Relaxed structures from a DFT study of O on Sb's site at the Sb core of the 90° Shockley partial in GaSb (F-43m)

They can include metastable forms and reference structures, such as a clean host or a free molecule. Learned potentials proposed many of the starting structures, and made any amorphous part.

The defect in the dipole's cell (Ga288OSb287), relaxed in r2SCAN:
576
Lattice="21.2393 -21.3152 0.0118 23.7565 21.3152 -0.032 0 0 17.3492" pbc="T T T"
Ga 24.59 -17.306 0.006
Sb 24.482 -14.648 0.006
Ga 26.949 -13.711 0.004
Sb 11.875 -11.129 0.009
Sb 19.434 -11.099 0.006
Sb 26.92 -11.068 0.006
Ga 21.945 -10.21 0.006
Sb 21.987 -7.548 0.012
Sb 29.435 -7.549 0.013
Ga 16.981 -6.653 0.002
Ga 24.497 -6.653 0.01
Ga 31.923 -6.68 0.037
Ga 9.309 -6.628 0.011
Sb 9.217 -3.959 0.013
Sb 17.109 -3.988 0.001
Sb 24.625 -3.994 0.017
Ga 4.149 -3.107 0.009
Ga 19.662 -3.109 0.011
Ga 27.136 -3.089 0.012
Sb 20.023 -0.459 0.014
Ga 1.216 0.447 0.015
Ga 22.543 0.453 0.002
Sb 22.86 3.103 0.011
Sb 30.43 3.061 0
Sb 15.519 3.237 0.005
Ga 33.054 3.768 0.011
Ga 25.386 4.005 0.013
Ga 17.997 4.06 0.008
Sb 33.103 6.506 -0.01
Sb 18.066 6.695 0.007
Sb 25.504 6.664 0.007
Ga 28.027 7.543 0.01
Ga 35.61 7.479 -0.024
Ga 20.553 7.565 0.002
Sb 20.575 10.213 -0.002
Sb 28.066 10.208 -0.002
Ga 15.588 11.109 -0.003
Ga 23.063 11.107 -0.009
Ga 30.588 11.083 0.004
Sb 15.543 13.759 0.007
Sb 23.022 13.765 -0.02
Sb 30.561 13.757 -0.012
Ga 25.516 14.654 -0.02
Sb 32 -4.039 0.056
Sb 3.762 -0.449 0.088
Ga 8.598 0.433 0.077
Ga 34.463 -3.122 0.2
Ga 14.956 0.674 0.345
Sb 34.957 -0.542 0.6
Ga 12.664 0.662 1.344
Sb 37.538 -0.666 1.916
Sb 13.232 -3.864 2.004
Sb 11.877 3.156 2.026
Sb 18.353 -18.204 2.143
Ga 13.175 -6.557 2.092
Ga 37.988 -3.265 2.147
Ga 15.863 -3.046 2.148
Ga 26.277 0.46 2.143
Ga 42.428 0.452 2.06
Ga 36.889 3.83 2.143
Ga 7.028 4.058 2.12
Ga 14.288 4.152 2.137
Sb 36.872 6.545 2.143
Ga 9.413 7.594 2.103
Sb 19.278 13.739 2.145
Ga 21.753 14.643 2.141
Sb 21.634 17.298 2.115
Ga 24.107 18.197 2.123
Sb 23.719 20.852 2.114
Ga 20.849 -17.304 2.161
Sb 20.734 -14.649 2.167
Sb 28.183 -14.618 2.154
Ga 15.639 -13.81 2.169
Ga 23.229 -13.76 2.17
Sb 15.645 -11.118 2.165
Sb 23.193 -11.103 2.172
Sb 30.623 -11.093 2.152
Ga 33.123 -10.279 2.168
Ga 10.624 -10.182 2.181
Ga 18.168 -10.214 2.178
Ga 25.683 -10.202 2.177
Sb 33.115 -7.657 2.177
Sb 10.637 -7.479 2.173
Sb 18.213 -7.539 2.188
Sb 25.714 -7.55 2.181
Ga 20.742 -6.659 2.183
Ga 28.207 -6.667 2.177
Sb 5.459 -3.975 2.186
Sb 20.873 -3.994 2.195
Sb 28.306 -4.014 2.185
Ga 23.404 -3.095 2.183
Ga 30.797 -3.141 2.208
Ga 7.968 -3.026 2.225
Sb 31.077 -0.488 2.187
Sb 23.731 -0.443 2.183
Ga 18.916 0.448 2.217
Ga 5.075 0.456 2.239
Sb 4.59 3.102 2.163
Sb 19.151 3.107 2.182
Sb 26.633 3.106 2.179
Ga 21.651 3.998 2.183
Ga 29.201 3.968 2.19
Sb 29.294 6.638 2.175
Sb 21.766 6.655 2.174
Sb 14.346 6.765 2.171
Ga 31.853 7.456 2.177
Ga 16.839 7.583 2.166
Ga 24.267 7.557 2.175
Sb 16.839 10.221 2.161
Sb 24.307 10.218 2.165
Sb 31.876 10.165 2.162
Ga 19.325 11.092 2.161
Ga 26.814 11.11 2.165
Sb 26.79 13.776 2.153
Ga 29.302 14.67 2.161
Ga 35.585 -6.794 2.257
Sb 35.55 -4.174 2.335
Sb 16.42 -0.428 2.252
Sb 34.264 2.95 2.28
Sb 7.668 -0.36 2.41
Ga 33.565 0.354 2.62
Sb 12.676 -0.379 3.878
Ga 38.648 0.442 4.144
Ga 12.082 -2.978 4.227
Sb 41.219 -0.466 4.216
Ga 10.672 4.108 4.226
Sb 22.108 -18.206 4.33
Ga 24.589 -17.308 4.341
Sb 16.96 -14.659 4.33
Sb 24.469 -14.657 4.34
Ga 19.47 -13.766 4.337
Ga 26.949 -13.767 4.338
Sb 11.882 -11.117 4.347
Sb 19.442 -11.103 4.34
Sb 26.9 -11.121 4.341
Ga 29.383 -10.25 4.328
Ga 14.392 -10.166 4.324
Ga 21.95 -10.216 4.342
Sb 21.989 -7.555 4.347
Sb 29.379 -7.619 4.343
Sb 14.413 -7.47 4.302
Ga 31.879 -6.842 4.343
Ga 24.491 -6.655 4.348
Sb 31.874 -4.229 4.349
Sb 39.217 -4.075 4.329
Ga 4.112 -3.119 4.334
Sb 3.733 -0.459 4.33
Ga 29.88 0.439 4.316
Ga 1.214 0.453 4.289
Sb 15.436 3.108 4.285
Sb 38.305 3.085 4.289
Sb 8.201 3.227 4.323
Ga 17.922 3.996 4.34
Ga 25.4 4.004 4.35
Ga 40.825 3.995 4.283
Sb 10.65 6.737 4.257
Sb 18.028 6.655 4.339
Sb 25.52 6.669 4.342
Ga 20.524 7.532 4.337
Ga 35.628 7.496 4.323
Ga 13.125 7.603 4.343
Ga 28.046 7.557 4.341
Sb 13.115 10.225 4.347
Sb 20.556 10.185 4.325
Sb 28.091 10.23 4.331
Ga 23.044 11.093 4.328
Ga 30.625 11.11 4.331
Sb 23.006 13.752 4.312
Sb 30.628 13.81 4.321
Ga 18.053 14.594 4.33
Ga 25.499 14.642 4.313
Sb 25.38 17.3 4.295
Ga 20.406 18.199 4.289
Ga 16.96 -6.61 4.355
Ga 9.392 -6.512 4.352
Sb 24.615 -3.999 4.352
Sb 17.054 -3.936 4.37
Sb 9.415 -3.796 4.355
Ga 19.629 -3.085 4.361
Ga 27.12 -3.106 4.351
Sb 27.39 -0.452 4.354
Sb 20.001 -0.437 4.443
Ga 15.162 0.433 4.402
Ga 22.554 0.452 4.394
Sb 22.873 3.105 4.353
Sb 30.435 3.058 4.382
Ga 33.056 3.888 4.444
Sb 33.093 6.58 4.398
Ga 15.62 11.032 4.357
Sb 15.604 13.654 4.38
Ga 34.292 -3.297 4.51
Ga 8.784 0.659 4.684
Sb 33.788 -0.719 5.079
Ga 11.068 0.649 5.694
Sb 31.168 -0.669 6.339
Sb 37.687 -0.51 6.385
Ga 42.495 0.456 6.383
Sb 11.817 3.141 6.376
Ga 9.422 7.577 6.447
Sb 23.799 20.867 6.444
Sb 18.348 -18.207 6.492
Ga 20.846 -17.311 6.504
Sb 20.731 -14.653 6.51
Sb 28.179 -14.612 6.523
Ga 23.227 -13.768 6.513
Ga 15.699 -13.749 6.501
Sb 15.673 -11.077 6.49
Sb 23.186 -11.11 6.515
Sb 30.626 -11.101 6.494
Ga 10.626 -10.182 6.52
Ga 18.194 -10.198 6.508
Ga 25.675 -10.218 6.509
Ga 33.114 -10.246 6.527
Sb 25.698 -7.568 6.518
Sb 33.108 -7.622 6.537
Sb 10.637 -7.482 6.519
Sb 18.233 -7.534 6.507
Ga 20.757 -6.655 6.515
Ga 28.191 -6.707 6.515
Ga 13.172 -6.559 6.493
Sb 28.259 -4.065 6.527
Sb 5.426 -4.004 6.496
Sb 20.887 -3.996 6.517
Sb 13.223 -3.864 6.484
Ga 30.75 -3.271 6.507
Ga 37.968 -3.176 6.476
Ga 7.924 -3.051 6.5
Ga 23.416 -3.097 6.525
Ga 4.837 0.449 6.542
Sb 4.583 3.114 6.501
Sb 19.124 3.101 6.517
Sb 26.63 3.118 6.531
Ga 14.302 4.011 6.471
Ga 21.638 3.986 6.514
Ga 29.184 3.993 6.525
Ga 37.043 3.98 6.506
Ga 7.035 4.067 6.518
Sb 21.756 6.649 6.508
Sb 36.948 6.649 6.491
Sb 14.325 6.663 6.495
Sb 29.287 6.658 6.522
Ga 16.813 7.534 6.516
Ga 24.261 7.546 6.506
Sb 16.837 10.176 6.532
Sb 24.299 10.208 6.497
Sb 31.869 10.194 6.52
Ga 19.326 11.055 6.498
Ga 26.807 11.096 6.496
Sb 19.301 13.699 6.482
Sb 26.773 13.76 6.483
Ga 21.764 14.641 6.483
Ga 29.283 14.647 6.478
Sb 21.662 17.3 6.46
Ga 24.132 18.204 6.469
Ga 35.604 -6.821 6.557
Sb 35.582 -4.201 6.594
Ga 15.819 -3.007 6.563
Sb 23.78 -0.45 6.554
Sb 7.324 -0.433 6.606
Ga 18.693 0.454 6.603
Ga 26.298 0.472 6.558
Sb 34.525 3.054 6.619
Ga 31.835 7.501 6.557
Sb 16.085 -0.346 6.75
Ga 35.268 0.494 6.879
Sb 11.064 -0.411 8.207
Ga 38.92 0.44 8.5
Sb 14.448 -7.522 8.64
Sb 39.229 -4.11 8.611
Ga 11.716 -3.006 8.552
Sb 41.397 -0.468 8.592
Ga 10.684 4.093 8.563
Sb 10.642 6.723 8.617
Ga 18.061 14.568 8.642
Sb 25.406 17.316 8.644
Ga 20.416 18.182 8.63
Sb 22.11 -18.207 8.676
Ga 24.588 -17.308 8.681
Sb 16.969 -14.643 8.676
Sb 24.481 -14.65 8.683
Ga 19.478 -13.751 8.683
Ga 26.949 -13.713 8.68
Sb 11.882 -11.115 8.691
Sb 19.443 -11.087 8.684
Sb 26.919 -11.07 8.681
Ga 14.404 -10.203 8.666
Ga 21.953 -10.203 8.685
Ga 29.412 -10.198 8.663
Sb 29.434 -7.553 8.683
Sb 21.991 -7.541 8.691
Ga 31.926 -6.683 8.7
Ga 9.307 -6.625 8.686
Ga 16.987 -6.647 8.68
Ga 24.5 -6.65 8.692
Sb 9.213 -3.957 8.688
Sb 17.115 -3.983 8.679
Sb 24.624 -3.988 8.699
Sb 31.985 -4.037 8.711
Ga 4.149 -3.106 8.683
Ga 19.669 -3.103 8.693
Ga 27.137 -3.092 8.696
Sb 20.039 -0.455 8.701
Sb 27.616 -0.458 8.662
Ga 1.215 0.448 8.698
Ga 30.224 0.437 8.663
Ga 22.566 0.452 8.706
Sb 8.262 3.114 8.658
Sb 22.86 3.104 8.689
Sb 30.492 3.08 8.671
Sb 38.342 3.057 8.665
Sb 15.517 3.236 8.682
Ga 25.385 4.005 8.693
Ga 40.837 4.012 8.65
Ga 17.994 4.062 8.686
Sb 33.116 6.531 8.717
Sb 18.063 6.697 8.688
Sb 25.501 6.665 8.683
Ga 28.024 7.542 8.687
Ga 35.627 7.498 8.667
Ga 13.127 7.573 8.66
Ga 20.551 7.565 8.678
Sb 13.118 10.204 8.673
Sb 20.574 10.212 8.674
Sb 28.063 10.209 8.673
Ga 15.606 11.064 8.703
Ga 23.062 11.109 8.666
Ga 30.582 11.094 8.677
Sb 15.582 13.702 8.738
Sb 23.023 13.766 8.656
Sb 30.556 13.765 8.66
Ga 25.516 14.657 8.655
Ga 34.507 -3.287 8.801
Sb 3.761 -0.448 8.767
Ga 8.589 0.433 8.75
Ga 33.118 3.802 8.797
Ga 14.951 0.674 9.02
Sb 35.055 -0.719 9.266
Ga 12.658 0.662 10.018
Sb 37.665 -0.672 10.533
Sb 13.232 -3.862 10.679
Sb 11.874 3.155 10.702
Sb 18.378 -18.2 10.84
Ga 20.868 -17.297 10.848
Sb 20.744 -14.643 10.849
Sb 28.187 -14.609 10.832
Ga 15.646 -13.814 10.846
Ga 23.237 -13.753 10.849
Sb 15.648 -11.12 10.843
Sb 30.629 -11.075 10.831
Sb 10.637 -7.472 10.85
Ga 13.175 -6.555 10.769
Ga 38.04 -3.279 10.794
Ga 15.862 -3.046 10.824
Ga 42.479 0.462 10.807
Sb 4.591 3.107 10.84
Ga 36.913 3.81 10.846
Ga 7.029 4.064 10.797
Ga 14.286 4.151 10.814
Sb 36.88 6.533 10.824
Sb 29.298 6.633 10.846
Sb 21.764 6.658 10.849
Ga 9.416 7.608 10.782
Ga 24.263 7.56 10.85
Sb 24.305 10.221 10.84
Sb 31.868 10.194 10.839
Ga 19.33 11.087 10.842
Ga 26.811 11.113 10.839
Sb 19.289 13.732 10.833
Sb 26.788 13.778 10.829
Ga 21.763 14.638 10.825
Ga 29.299 14.676 10.836
Sb 21.649 17.291 10.809
Ga 24.118 18.195 10.812
Sb 23.754 20.854 10.826
Sb 23.201 -11.097 10.851
Ga 10.624 -10.174 10.861
Ga 18.171 -10.213 10.855
Ga 25.691 -10.195 10.855
Ga 33.124 -10.245 10.851
Sb 33.115 -7.611 10.864
Sb 18.218 -7.536 10.866
Sb 25.724 -7.544 10.859
Ga 35.59 -6.772 10.949
Ga 20.748 -6.654 10.863
Ga 28.218 -6.661 10.852
Sb 5.456 -3.971 10.863
Sb 20.886 -3.989 10.876
Sb 28.31 -4.011 10.863
Ga 30.799 -3.15 10.883
Ga 23.421 -3.088 10.873
Ga 7.965 -3.024 10.901
Sb 31.201 -0.524 10.936
Sb 16.416 -0.428 10.926
Sb 23.799 -0.442 10.875
Ga 18.91 0.449 10.892
Ga 26.383 0.449 10.858
Ga 5.074 0.459 10.919
Sb 19.15 3.107 10.857
Sb 26.646 3.105 10.85
Ga 21.648 4.001 10.858
Ga 29.211 3.954 10.861
Sb 14.348 6.763 10.851
Ga 31.839 7.5 10.859
Ga 16.842 7.574 10.857
Sb 16.847 10.21 10.87
Sb 35.584 -4.128 11.024
Sb 34.318 2.821 11.036
Sb 7.666 -0.358 11.087
Ga 33.753 0.107 11.394
Sb 12.672 -0.379 12.551
Ga 12.08 -2.978 12.902
Sb 41.179 -0.475 12.913
Ga 38.567 0.391 12.884
Ga 10.672 4.113 12.901
Sb 10.652 6.744 12.933
Sb 22.125 -18.198 13.016
Ga 24.603 -17.293 13.022
Sb 16.956 -14.669 13.01
Sb 24.487 -14.638 13.018
Ga 19.467 -13.767 13.015
Ga 26.967 -13.735 13.015
Sb 11.882 -11.122 13.021
Sb 19.443 -11.104 13.017
Sb 26.933 -11.08 13.018
Ga 14.389 -10.171 13
Ga 21.953 -10.211 13.019
Ga 29.418 -10.179 13.005
Sb 14.413 -7.473 12.977
Sb 22.001 -7.55 13.024
Sb 29.444 -7.53 13.02
Ga 31.944 -6.675 13.028
Ga 16.958 -6.612 13.03
Ga 24.508 -6.644 13.028
Ga 9.391 -6.507 13.027
Sb 39.213 -4.076 13.012
Sb 24.648 -3.987 13.035
Sb 31.992 -4.018 13.043
Sb 17.053 -3.937 13.044
Sb 9.415 -3.793 13.03
Ga 4.115 -3.118 13.018
Ga 19.629 -3.085 13.035
O 34.324 -0.868 12.979
Sb 3.746 -0.457 13.021
Ga 1.233 0.46 12.996
Sb 38.32 3.048 12.977
Sb 15.437 3.105 12.959
Sb 22.874 3.104 13.022
Sb 8.203 3.231 12.998
Ga 17.923 3.99 13.018
Ga 25.402 4.003 13.02
Ga 40.831 3.987 12.971
Sb 18.033 6.647 13.022
Sb 33.089 6.593 13.045
Sb 25.518 6.669 13.012
Ga 20.525 7.534 13.015
Ga 35.624 7.489 12.995
Ga 13.126 7.612 13.016
Ga 28.043 7.556 13.009
Sb 13.115 10.237 13.021
Sb 20.56 10.187 13.008
Sb 28.09 10.23 13.001
Ga 15.61 11.065 13.045
Ga 23.047 11.093 13.007
Ga 30.617 11.128 13.007
Sb 23.01 13.75 12.996
Sb 30.624 13.822 12.997
Ga 18.051 14.599 13.007
Ga 25.502 14.641 12.994
Sb 25.384 17.299 12.982
Ga 20.403 18.198 12.974
Ga 27.164 -3.086 13.05
Ga 34.368 -2.844 13.057
Sb 20.003 -0.438 13.11
Sb 27.552 -0.446 13.07
Ga 15.157 0.431 13.075
Ga 22.558 0.451 13.055
Sb 30.445 3.071 13.055
Ga 33.037 3.908 13.099
Sb 15.586 13.699 13.085
Ga 30.119 0.417 13.151
Ga 8.786 0.662 13.359
Ga 11.07 0.651 14.369
Ga 34.526 0.058 14.725
Sb 37.326 -0.562 15.004
Sb 11.819 3.143 15.049
Ga 37.934 -3.155 15.138
Ga 42.457 0.446 15.074
Ga 36.932 3.85 15.145
Ga 14.304 4.011 15.143
Ga 9.426 7.592 15.119
Sb 21.65 17.301 15.146
Ga 24.121 18.206 15.149
Sb 23.774 20.867 15.126
Sb 18.351 -18.211 15.174
Ga 20.848 -17.307 15.183
Sb 20.735 -14.649 15.186
Sb 28.186 -14.602 15.198
Ga 15.65 -13.802 15.173
Ga 23.232 -13.757 15.188
Sb 15.65 -11.115 15.163
Sb 23.2 -11.096 15.189
Sb 30.631 -11.083 15.167
Ga 10.623 -10.184 15.19
Ga 18.174 -10.221 15.181
Ga 25.693 -10.19 15.183
Ga 33.114 -10.221 15.194
Sb 18.224 -7.551 15.18
Sb 33.096 -7.59 15.209
Sb 10.636 -7.483 15.192
Sb 25.736 -7.535 15.193
Ga 20.75 -6.664 15.187
Ga 35.535 -6.653 15.199
Ga 13.17 -6.561 15.166
Ga 28.235 -6.643 15.194
Sb 5.431 -4.005 15.176
Sb 20.886 -4.003 15.188
Sb 28.359 -3.993 15.214
Sb 35.476 -3.986 15.237
Sb 13.22 -3.866 15.156
Ga 7.927 -3.051 15.177
Ga 23.416 -3.101 15.195
Ga 30.856 -3.089 15.226
Ga 15.815 -3.009 15.235
Sb 23.778 -0.453 15.207
Sb 31.554 -0.525 15.216
Ga 4.852 0.454 15.225
Ga 26.297 0.465 15.2
Sb 34.396 2.83 15.156
Sb 4.592 3.119 15.18
Sb 19.127 3.095 15.19
Sb 26.624 3.114 15.196
Ga 21.64 3.986 15.185
Ga 29.174 3.999 15.196
Ga 7.041 4.075 15.194
Sb 21.759 6.648 15.183
Sb 36.892 6.558 15.157
Sb 14.327 6.662 15.164
Sb 29.282 6.662 15.188
Ga 16.813 7.539 15.189
Ga 24.264 7.544 15.179
Ga 31.828 7.51 15.207
Sb 16.836 10.184 15.204
Sb 24.303 10.206 15.173
Sb 31.865 10.2 15.183
Ga 19.324 11.065 15.175
Ga 26.81 11.093 15.171
Sb 19.293 13.71 15.164
Sb 26.778 13.757 15.16
Ga 21.759 14.642 15.161
Ga 29.286 14.647 15.159
Sb 7.334 -0.433 15.285
Ga 18.686 0.451 15.268
Sb 16.08 -0.347 15.42
Sb 11.071 -0.41 16.881
Ga 38.679 0.379 17.13
Ga 11.718 -3.007 17.226
Sb 41.238 -0.471 17.218
Ga 10.688 4.094 17.235
Sb 22.114 -18.207 17.35
Sb 16.945 -14.663 17.345
Ga 14.395 -10.214 17.335
Ga 29.411 -10.193 17.338
Sb 14.443 -7.53 17.311
Sb 39.176 -4.087 17.293
Sb 27.539 -0.452 17.334
Ga 30.119 0.415 17.262
Sb 38.278 3.027 17.312
Sb 8.267 3.114 17.332
Ga 40.786 3.988 17.308
Sb 10.644 6.724 17.286
Ga 13.129 7.573 17.325
Sb 13.117 10.204 17.331
Ga 18.035 14.592 17.313
Sb 25.407 17.314 17.316
Ga 20.371 18.194 17.296
Ga 19.458 -13.764 17.352
